Calculated properties

We ran PBE0-D3(BJ)//ωB97X-D3(BJ) on gaseous PtS2 (name: platinum disulfide) and found that its singlet-to-triplet electronic energy change is 0.55 eV.
When gaseous ZrCp2Me⁻ (singlet, anion of: bis(cyclopentadienyl)(methyl)zirconium) is calculated with PBE0-D3(BJ)//ωB97X-D3(BJ) (remark: a ground state's spin is unsure), the singlet-to-triplet electronic energy change is -0.09 eV.
We ran ωB97M-V//ωB97X-D3(BJ) on gaseous Ru(NH2)3⁺ (singlet, cation of: triamidoruthenium) (remark: a ground state's spin is unsure) and found that its singlet-to-triplet electronic energy change is 0.05 eV.
When gaseous HfCp2Br⁻ (singlet, anion of: bromobis(cyclopentadienyl)hafnium) is calculated with PBE0-D3(BJ)//ωB97X-D3(BJ), the singlet-to-triplet electronic energy change is 0.08 eV.
We ran B2GP-PLYP-D3(BJ)//ωB97X-D3(BJ) on gaseous Pt(OAc)⁻ (singlet, rearranged, anion of: (acetato)platinum) and found that its singlet-to-triplet electronic energy change is 0.57 eV.
When gaseous AsClBr⁻ (singlet, anion of: bromochloroarsenic) is calculated with B2GP-PLYP-D3(BJ)//ωB97X-D3(BJ) (remark: a ground state's spin is unsure), the singlet-to-triplet electronic energy change is 0.02 eV.
We ran B2GP-PLYP-D3(BJ)//ωB97X-D3(BJ) on gaseous BHEt⁻ (singlet, anion of: ethylhydridoboron) (remark: a ground state's spin is unsure) and found that its singlet-to-triplet electronic energy change is 0.21 eV.
We ran PBE0-D3(BJ)//ωB97X-D3(BJ) on gaseous Ru(CO)2(N2) (name: dicarbonyl(dinitrogen)ruthenium) and found that its singlet-to-triplet electronic energy change is 0.34 eV.
When gaseous HfHF (name: fluorohydridohafnium) is calculated with ωB97M-V//ωB97X-D3(BJ) (remark: spin-contaminated), the singlet-to-triplet electronic energy change is 0.43 eV.
We ran ωB97M-V//ωB97X-D3(BJ) on gaseous Ir(Me-amd)2⁺ (singlet, cation of: bis(N,N'-dimethylacetamidinato)iridium) (remark: a ground state's spin is unsure) and found that its singlet-to-triplet electronic energy change is 0.07 eV.
When gaseous La(iPrCp)2⁻ (singlet, anion of: bis(isopropylcyclopentadienyl)lanthanum) is calculated with r²SCAN-D4//ωB97X-D3(BJ) (remark: a ground state's spin is unsure), the singlet-to-triplet electronic energy change is 0.01 eV.
When gaseous WH2F3⁻ (singlet, anion of: trifluorodihydridotungsten) is calculated with PBE0-D3(BJ)//ωB97X-D3(BJ) (remark: a ground state's spin is unsure), the singlet-to-triplet electronic energy change is 0.03 eV.